Calculated properties

With r2SCAN+rVV10, we obtain for C10H10AuN2O2S8 (#14) a bare Drude plasma energy of 0.62 eV, a smallest principal Drude plasma energy ħω_p of 0.10 eV, a lowest plasmon energy of 0.52 eV, an interband transition threshold of 2.60 eV, an extent of the optically clear region above the plasmon energy of 2.08 eV and a total solar absorptance of an opaque surface of 82 %.